Task: estimate the PBE result for GaSc$_2$H$_9$ (P$\bar{3}$m1).
Answer: crystal density 1.767 g/cc, average nearest-neighbour interatomic distance 1.818 Å, unit-cell parameter a 5.301 Å, length of lattice vector c 6.515 Å and mean distance between the scandium site and the 6 closest atoms 1.949 Å

Q: What does LDA (VWN) give for MgTi$_2$O$_4$ (Fd$\bar{3}$m)?
A: The calculated energy band gap is 0.00 eV.

Q: What does PBE give for K$_2$TaNbS$_6$ (P4/mmm)?
A: The electronic DOS in a window of about ±0.2 eV centered on the Fermi energy is 0.338 states/eV per atom and the structural energy difference relative to the Pmm2 form is 18.45 meV per atom.

Task: estimate the PBEsol result for Hf4AuCuAl6 (C2/m).
Answer: mean atomic volume 16.6 Å³/atom